Calculated properties

| crystal | symmetry | theory | result |
|---|---|---|---|
| cubic MgSiF6 | Fm-3m | r²SCAN | density 2.823 g cm⁻³; avg. NN distance rNN 1.722 Å; unit-cell parameter a 7.315 Å; average distance from the Mg site to its 6 nearest neighbors 1.971 Å |
| cubic Rh2CuSi | Fm-3m | r²SCAN | density 9.922 g cm⁻³; avg. NN distance rNN 2.529 Å; unit-cell parameter a 5.839 Å; average distance from the Si site to its 8 nearest neighbors 2.529 Å |
| orthorhombic Li2HgGeS2Te2 | Fmm2 | r²SCAN | density 4.828 g cm⁻³; avg. NN distance rNN 2.434 Å; unit-cell parameter a 8.264 Å; b-axis lattice constant 8.676 Å; average distance from the Li site to its 4 nearest neighbors 2.586 Å |
| orthorhombic Sc4S3O4 | Amm2 | HSE06 | density 3.642 g cm⁻³; avg. NN distance rNN 2.138 Å; unit-cell parameter a 7.810 Å; b-axis lattice constant 3.508 Å; lattice parameter c 11.32 Å; Sc–neighbour distance averaged over the 4 closest atoms 2.096 Å |
| CaSb2S3O | Cm | r²SCAN | density 3.720 g cm⁻³; avg. NN distance rNN 2.325 Å; unit-cell parameter a 12.34 Å; b-axis lattice constant 3.848 Å; lattice parameter c 8.573 Å; lattice angle β of the conventional cell 119.7 deg |
| orthorhombic TaTiRu10 | Imm2 | r²SCAN | density 12.23 g cm⁻³; avg. NN distance rNN 2.667 Å; unit-cell parameter a 8.198 Å; b-axis lattice constant 8.672 Å; lattice parameter c 4.735 Å; Ta–neighbour distance averaged over the 12 closest atoms 2.728 Å |
| TaIrZn | Imm2 | r²SCAN | density 16.07 g cm⁻³; avg. NN distance rNN 2.695 Å; unit-cell parameter a 2.845 Å; b-axis lattice constant 3.897 Å; lattice parameter c 8.174 Å; average distance from the Zn site to its 12 nearest neighbors 2.773 Å |
| tetragonal Ru2AlGa | P4/mmm | r²SCAN | density 9.277 g cm⁻³; avg. NN distance rNN 2.590 Å; Al–neighbour distance averaged over the 8 closest atoms 2.590 Å; Ga–neighbour distance averaged over the 8 closest atoms 2.590 Å |
| orthorhombic ZrVMo | Imma | r²SCAN | density 7.604 g cm⁻³; avg. NN distance rNN 2.775 Å; unit-cell parameter a 5.221 Å; b-axis lattice constant 5.358 Å; lattice parameter c 7.435 Å; average distance from the Mo site to its 12 nearest neighbors 2.868 Å |
| trigonal TaVMoS6 | P3m1 | rVV10 | density 5.126 g cm⁻³; avg. NN distance rNN 2.441 Å; unit-cell parameter a 3.271 Å; lattice parameter c 18.18 Å; average distance from the V site to its 6 nearest neighbors 2.398 Å |
| cubic LaCu4In | F-43m | r²SCAN | density 8.458 g cm⁻³; avg. NN distance rNN 2.730 Å; unit-cell parameter a 7.361 Å; average distance from the La site to its 16 nearest neighbors 3.088 Å |
| MgAgCu2 | P4/mmm | r²SCAN | density 7.440 g cm⁻³; avg. NN distance rNN 2.729 Å; unit-cell parameter a 3.885 Å; lattice parameter c 3.833 Å; average distance from the Ag site to its 12 nearest neighbors 2.735 Å |